Calculated properties

Cs3ClBr2(10-10) slab [P-3m1, no. 164], film thickness 8.7 Å by HSE → surface energy 0.24 J/m²